Simulation summary

[r2SCAN] CoS [Cccm]: largest atomic moment = 1.06 μB, magnetisation = 0.00 T, lead of parallel spins over the best other order = -61 meV per magnetic atom
[r2SCANh] TlBO3 [C2/c]: volume = 10.8 Å³/atom
[HSE06] YPaBr₈ [#8]: calculated least direct gap = 2.55 eV
[HSE06] CaAlCH [#156]: formation energy = -0.26 eV/atom
[HSE06] K₂Pt₅Br₁₂ [#2]: calculated least direct gap = 2.47 eV
[r2SCAN] Gd₂ONF [#10]: formation energy = -3.07 eV/atom
[r2SCAN] beta-boron oxide [#36]: electronic permittivity by r2SCAN = 2.89
[r2SCAN] Na₃La₃SnGe₂ [#26]: formation energy = -0.59 eV/atom